{"formula": "cubic B6 Fe3 Ni20", "sg": "Fm3̄m, #225", "xc": "r²SCAN", "plasma frequency [eV]": 2.73, "Fermi velocity vF (rms) [×10⁵ m/s]": 2.29, "product of resistivity and mean free path [×10⁻¹⁶ Ω m²]": 17.4, "current spin polarization [%]": 48}
{"formula": "tetragonal Ga1 Hf1 Pt1 Rh1", "sg": "I4̄m2, #119", "xc": "r²SCAN", "plasma frequency [eV]": 2.53, "Fermi velocity vF (rms) [×10⁵ m/s]": 5.71, "product of resistivity and mean free path [×10⁻¹⁶ Ω m²]": 46.3, "smallest intraband plasma frequency [eV]": 1.96, "Drude plasma energy (maximum over directions) [eV]": 3.39, "ρλ product along the best axis [×10⁻¹⁶ Ω m²]": 28.4}
{"formula": "orthorhombic Hf1 In3 Ni1 Rh2 Zr2", "sg": "Amm2, #38", "xc": "r²SCAN", "plasma frequency [eV]": 2.50, "Fermi velocity vF (rms) [×10⁵ m/s]": 3.30, "product of resistivity and mean free path [×10⁻¹⁶ Ω m²]": 29.2, "smallest intraband plasma frequency [eV]": 1.27, "Drude plasma energy (maximum over directions) [eV]": 3.93, "ρλ product along the best axis [×10⁻¹⁶ Ω m²]": 12.8}
{"formula": "cubic In1 Ir1 Sn1", "sg": "F4̄3m, #216", "xc": "r²SCAN", "plasma frequency [eV]": 7.07, "Fermi velocity vF (rms) [×10⁵ m/s]": 9.06, "product of resistivity and mean free path [×10⁻¹⁶ Ω m²]": 9.22}